DFT results

r2SCAN with HSE06 band edges run on monoclinic hafnium oxide (P21/c), Zr_{Hf} (remark: less sure for a partly filled d or f shell; a charge may not be stable; the host's gap may be too narrow) finished: transition level above valence band (-1/-2) = 5.63 eV, transition level below conduction band (-1/-2) = 0.05 eV
PBEsol on r2SCAN geometries run on zirconium (P63/mmc), vacancy-mediated Co diffusion, substitutional on the Zr site, paired with V_Zr (remark: not checked against measurements) finished: solute-vacancy binding energy (positive if they attract) = 0.19 eV
HSE06 on r2SCAN geometries run on amorphous InGaZnO4 of low density (5.24 g/cm³), O atom (bonded to 2 In and 2 Zn; 2.96 Å from the defect) at interstitial H (charge -1; as H on metal; nearest metals Zn at 1.6 Å, Zn at 1.7 Å, Ga at 2.7 Å, Zn at 3.1 Å and In at 3.1 Å) (remark: such values missed their lab check; a learned potential made the glass; usually not the lowest form at this charge) finished: quadrupole coupling C_Q of ¹⁷O = -3.58 MHz
rev-vdW-DF2 run on the reaction Al(CH3)2* + RhCl(CO)2* → Al(CH3)2Cl* + Rh(CO)2* on Rh(111) finished: Rh-Cl distance in the transition state (breaking bond) = 2.75 Å, Al-Cl distance in the transition state (forming bond) = 2.62 Å, magnitude of the transition state's imaginary frequency (rigid slab) = 72 cm-1, net Bader charge on the adsorbate in the transition state = 0.51 e, zero-point correction to the forward barrier = -0.01 eV
RPBE//rev-vdW-DF2 run on the reaction CHCC* → CCC* + H* on Al/Co-terminated CoAl(110) (remark: not checked against measurements; the program warned about an electronic state) finished: reaction energy (each species adsorbed separately) = -0.15 eV
HSE06 + Boltzmann transport with a constant mean free path run on AuNi2Sn4 (R-3m), geometry optimized at the r²SCAN level (remark: not checked against measurements) finished: transverse orbital magnetoresistance Δρ/ρ (averaged over three axes, with field times mean free path at 100 T nm) = 1.8 %, transverse orbital magnetoresistance Δρ/ρ (averaged over three axes, with field times mean free path at 1000 T nm) = 48 %, longitudinal orbital magnetoresistance Δρ/ρ (averaged over three axes, with field times mean free path at 100 T nm) = 1.1 %, longitudinal orbital magnetoresistance Δρ/ρ (averaged over three axes, with field times mean free path at 1000 T nm) = 27 %
transition-state theory with Eckart tunneling on CCSD(T)//ωB97X-D3(BJ) run on gas-phase formation of Rh(HCOO)(CO)2 and HCl from RhCl(CO)2 and HCOOH by protonolysis (remark: the same calculation in ωB97M-V missed its lab check on rates; overstated, as the saddle lies below the reactants; its basis overbinds saddles with such heavy atoms, so the barrier is probably too low) finished: log10 of the rate constant in cm³ molecule⁻¹ s⁻¹ (100 °C, high-pressure limit) = -10.7, log10 of the rate constant in cm³ molecule⁻¹ s⁻¹ (200 °C, high-pressure limit) = -11.7, log10 of the rate constant in cm³ molecule⁻¹ s⁻¹ (300 °C, high-pressure limit) = -12.2, log10 of the rate constant in cm³ molecule⁻¹ s⁻¹ (400 °C, high-pressure limit) = -12.6
r²SCAN run on a-GaZnO (Ga:Zn = 1:2), O atom (neighbours Zn at 1.92 Å (which has 4 O), Zn at 1.99 Å (3 O), Zn at 1.99 Å (5 O), Zn at 2.04 Å (4 O); 2.59 Å from the defect) at interstitial H (charge -1; as H on metal; nearest metals Zn at 1.7 Å, Zn at 1.7 Å, Zn at 2.6 Å, Ga at 2.6 Å and Zn at 3.4 Å) (remark: not checked against measurements; a learned potential made the glass; usually not the lowest form at this charge; without the cell's charged background, about 0.2 eV higher per unit of positive charge; with the core hole its sign may differ) finished: initial-state O 1s binding-energy shift (relative to its element's mean in the defect-free film) = -0.54 eV, initial-state O 1s binding-energy shift (relative to the same atom without the defect) = -0.63 eV
transition-state theory on ωB97M-V//r2SCAN+rVV10 run on amorphous SiO2 surface with an OH density of 4.1 nm⁻², reaction O-H* + AlMe2(OiPr) → O-AlMe(OiPr)* + CH4 (first ligand exchange), in-plane supercell area 1.45 nm² (remark: r2SCAN+rVV10 missed its lab check on barriers; one patch of a glass that a learned potential made; the reference surface relaxed to a lower form) finished: log10 of the rate constant of crossing the barrier in s⁻¹ (from the adsorbed state, 100 °C) = 1.5, log10 of the rate constant of crossing the barrier in s⁻¹ (from the adsorbed state, 200 °C) = 3.8, log10 of the rate constant of crossing the barrier in s⁻¹ (from the adsorbed state, 300 °C) = 5.3, log10 of the rate constant of crossing the barrier in s⁻¹ (from the adsorbed state, 400 °C) = 6.3
r2SCAN+rVV10 run on isolated Ag atom on defective free-standing ML 1T-PtS2 (one V_S, upper S sublayer) (remark: this method missed its lab check) finished: binding energy (at its deepest site, against the free atom, positive if bound) = 2.82 eV, energy relative to the free atom (at the transition state for passing through) = 0.21 eV, energy relative to bulk Ag (at its deepest site) = 0.35 eV, energy relative to bulk Ag (at the transition state for passing through) = 3.38 eV, energy relative to an adatom on the pristine sheet (at its deepest site) = -1.43 eV, energy relative to an adatom on the pristine sheet (at the transition state for passing through) = 1.60 eV
rev-vdW-DF2//PBE0-D3(BJ) run on gas-phase reaction AlH2Cl → AlH2 + Cl (remark: not checked against measurements) finished: reaction enthalpy at 298 K = 486.1 kJ/mol
scalar-relativistic Hartree-Fock run on isolated neutral Mo–La atom pair, state: lowest found, energy reference: free atoms (remark: not checked against measurements) finished: interaction energy (1.4 Å apart) = 48.36 eV, interaction energy (1.5 Å apart) = 31.33 eV, interaction energy (1.6 Å apart) = 20.39 eV, interaction energy (1.8 Å apart) = 8.562 eV, interaction energy (2 Å apart) = 3.947 eV, interaction energy (2.2 Å apart) = 2.132 eV
HISS run on baddeleyite (zirconia), Hg_{Zr}, overall spin moment 0 μB when the defect charge is +2, 1 μB when it is +1 (remark: such values missed their lab check) finished: vertical emission energy if radiative (electron capture at charge +2) = 3.84 eV
PBEsol on r2SCAN+rVV10 geometries run on ferroelectric Pca2_1 ZrO2(001) film sandwiched between N-terminated MoN(0001) electrodes under short-circuit conditions, 8 cation monolayers, single-domain state, abrupt contacts to NiAs-type MoN strained onto the film, P defined relative to centrosymmetric cubic fluorite (remark: the same calculation in HSE06 missed its lab check; the electrode is strained by up to 7.6%; an electrode reconstructed) finished: electron barrier (interface that the polarization points away from) = 1.42 eV, electron barrier (interface that the polarization points toward) = 2.77 eV, hole barrier (interface that the polarization points away from) = 2.44 eV, hole barrier (interface that the polarization points toward) = 1.09 eV
r2SCAN+rVV10 with PBEsol's Born charges and ε∞ run on rutile TiO2 with 2 Sc for Ti and 1 O vacancy in 8 formula units, lowest arrangement found, (110) film clamped to the lattice of IrO2, space group Imm2, the ideal rutile cell's axes a ≤ b, single domain at 0 K and fixed strain (remark: this method missed its lab check; for one orientation of the dopants; undoped rutile TiO2 comes out much too soft) finished: mean static permittivity = 37.8, static permittivity normal to the film = 18.8, static permittivity along a = 29.6, static permittivity along b = 29.6, static permittivity along c = 54.2
r2SCAN-D4//ωB97X-D3(BJ) run on the gas-phase dissociation RuFCl3 → RuCl3 + F (remark: not checked against measurements; a ground state's spin is unsure) finished: bond dissociation energy at 0 K = 3.37 eV
harmonic transition-state theory on r2SCAN+rVV10//rev-vdW-DF2 run on reaction Ti(CH3)Cp2* → Ti(CH3)(Cp)* + (Cp)* on Al-terminated Al3Ti(110) (remark: the same calculation in rev-vdW-DF2 missed its lab check on barriers; may include the slab's own magnetism; DFT didn't follow the whole path) finished: log10 of the forward rate constant in s⁻¹ (200 °C) = 1.3, log10 of the forward rate constant in s⁻¹ (300 °C) = 3.5, log10 of the forward rate constant in s⁻¹ (400 °C) = 5.1, log10 of the backward rate constant in s⁻¹ (300 °C, per site at unit coverages) = 0.7
r2SCAN+rVV10 run on 4-atom Cu nucleus on an Al(111) substrate, no reaction with the surface (remark: this method missed its lab check) finished: energy of the heaped or upright form less the flat-lying form = 0.85 eV
ωB97M-V/SMD//B3LYP-D4 with no outer waters run on the aqueous equilibrium [Cd(H2O)7]²⁺ + H2PO4⁻ ⇌ [Cd(H2PO4)(H2O)5]⁺ + 2 H2O, ligand, in any protonation state: phosphate (remark: this method missed its lab check; the method's mean absolute error on like measurements is 8.1 log units) finished: log10 of the binding constant at 25 °C = 5.1, standard Gibbs energy of reaction at 25 °C = -29.0 kJ/mol
r2SCAN + T-matrix and Boltzmann transport run on diamond-cubic Ge (Fd-3m), interstitial Si, charge +2, no free-carrier scattering, 1e20 defects/cm³ (remark: this method missed its lab check on dopants that give free carriers) finished: reduction of the lattice thermal conductivity at 300 K = 32 %, added thermal resistivity at 300 K = 7.7 m K/kW
ωB97M-V/SMD//B3LYP-D4 run on reaction producing Ga(OH)2(OOH)(H2O) plus Ga(OH)2(NH2)(H2O) from Ga(OH)2(NHGa(OH)2(H2O))(H2O) and H2O2 in aqueous medium, 1 mol dm⁻³ in pure water, undissociated forms, no explicit solvent (remark: checked against only a few measurements) finished: Gibbs energy of reaction at 25 °C = -2.1 kJ/mol, electronic energy of reaction = 17.2 kJ/mol
ωB97X-D3(BJ) run on gaseous InMe2(NCO)⁻, doublet, anion of: (isocyanato)dimethylindium finished: zero-point energy = 2.233 eV
LAK on r2SCAN geometries run on non-crystalline In–Ga–Zn oxide with [In]:[Ga]:[Zn] = 3:1:2, O atom (bonded to 1 In and 3 Zn; 3.10 Å from the defect) at an O vacancy (charge +2; the missing O was bonded to 1 In, 1 Ga and 2 Zn; nearest metals Ga at 1.9 Å, In at 2.4 Å, Zn at 2.4 Å, Zn at 2.9 Å and Zn at 3.0 Å) (remark: such values missed their lab check; a learned potential made the glass; includes a lasting rearrangement of the glass) finished: quadrupole coupling C_Q of ¹⁷O = -3.34 MHz
r2SCAN+rVV10 run on Sc-doped monoclinic Hf0.5Zr0.5O2 (P21/c) with Sc on 6.25% of cation sites and charge-compensating vacancies on 1.56% of O sites, polar-phase (111) in-plane lattice, ε_∥ = -1%, this phase in its lowest-energy epitaxial orientation, single quasirandom Hf15Zr15Sc2O63 supercell (remark: the monoclinic phase is strongly distorted) finished: effective coordination number of O = 3.3, mean bond length of O = 2.123 Å
r²SCAN run on 80° asymmetrical (1 0 1)/(1 -1 0) grain boundary of NiSi (MnP structure) finished: radius of the largest interstitial hole, to the nearest nucleus = 2.20 Å
B3LYP-D4/C-PCM run on third transition state in the aqueous cleavage of the Si-Si bond of Si(SiH3)2(OH)-SiH3 (a cluster model of silicon) by HF2⁻, 3 further explicit waters, etchant at 1 mol/L, associative path; at this point: 2 H transfers finished: Si-Si distance (bond to the leaving group) = 4.023 Å, magnitude of the imaginary frequency = 419 cm-1
r2SCAN+rVV10 run on tungsten cluster (n = 3) on a monolayer MoS2 support (remark: this method missed its lab check; reactions weren't searched for, so a lower one may exist) finished: energy of a form that breaks surface bonds, relative to the lowest intact form = -3.06 eV
HSE06 (relaxed in HSE06) run on fluorine incorporated in place of oxygen in an amorphous In-Ga-O network (In-to-Ga ratio of 2 to 1), site: O, original coordination: 2 Ga (1.87, 1.92 Å) + 1 In (2.24 Å), Fermi level: CBM, reference states: ½F2 and ½O2 (remark: a learned potential made the glass; not checked against measurements; one site in one model; may include the glass's own relaxation; includes a lasting rearrangement of the glass) finished: formation energy (charge -1) = 0.02 eV
RPBE run on interstitial F at the WSi2(110)/TaN(0001) coincidence interface (tetragonal WSi2, Ta-terminated WC-type TaN), one solute per 0.71 nm² of interface, lattice-matched at 4:9 surface cells with a 0.2° twist, mismatch strain of 3.1% and 2.3% taken up by TaN (remark: not checked against measurements; an idealized interface, with no sites tried inside the TaN) finished: segregation energy from an interstitial site in bulk WSi2 (negative if bound) (most stable site) = -4.06 eV
CCSD(T)//PBE0-D3(BJ) run on gas-phase reaction Si(OMe)3(OiPr) → Si(OH)(OMe)3 + propene (remark: not checked against measurements) finished: reaction enthalpy at 298 K = 59.3 kJ/mol
DD-RSH-CAM run on Al3N4Y (Cm), Cr_{Al}, ordered alloy, Wyckoff position 2a, coordinated by 4 N at an average distance of 1.95 Å (remark: less sure for a partly filled d or f shell; this method missed its lab check) finished: transition level above valence band (+1/0) = 1.65 eV, transition level below conduction band (+1/0) = 2.62 eV, transition level above valence band (0/-1) = 2.98 eV, transition level below conduction band (0/-1) = 1.29 eV
LDA run on wurtzite Al0.67Sc0.33N with 8.33% Zn on the cation sublattice and 8.33% O on the anion sublattice, zero pressure, one Al28Sc16Zn4N44O4 SQS, single-domain state (remark: the same calculation in r2SCAN+rVV10 missed its lab check) finished: piezoelectric constant d33 = 41.1 pm/V, piezoelectric constant d31 = -13.9 pm/V, piezoelectric constant d15 = -2.3 pm/V, piezoelectric constant d33,f of a clamped film (along c) = 19.11 pm/V